Computed values

[DFT (r2SCAN)] tungsten at the Σ3 (112)[1-10] symmetric tilt grain boundary in fcc iridium, Ir-site substitution, d = 1.4 Å from the GB plane, GB area per solute 0.72 nm² (remark: this method missed its lab check): segregation energy from a substitutional site in bulk Ir (negative if bound) = 0.15 eV
[DFT (r2SCAN)] O at the coincidence interface of Ir(111) with Ti-terminated TiN(111), most stable interstitial site, one solute atom per 1.02 nm², matched at 16:13 surface cells, rotated by 13.9°, TiN strained by 0.8% and 0.8% (remark: not checked against measurements; an idealized interface, with no sites tried inside the TiN): segregation energy from a substitutional site in bulk Ir (negative if bound) = -3.21 eV
[DFT (r2SCAN)] Ti at the Ir/β-Si3N4 coincidence phase boundary, (111) plane of Ir against (0001) plane of β-Si3N4, preferred interstitial site, one solute in every 1.60 nm², 25:3 surface cells coincident, 30° twist, Si3N4 lattice strained by 3.2% and 3.2% (remark: not checked against measurements; an idealized interface, with no sites tried inside the Si3N4): segregation energy from a substitutional site in bulk Ir (negative if bound) = -0.58 eV
[RPBE] fluorine at the coincidence-lattice interface of iridium (111) with the tantalum-terminated (0001) face of WC-type TaN, 1 solute per 1.02 nm², 16:13 surface unit cell match, twist angle 13.9°, TaN strain 2.7% and 2.7% (remark: not checked against measurements; an idealized interface, with no sites tried inside the TaN): segregation energy from a substitutional site in bulk Ir (negative if bound) (most stable site) = -3.83 eV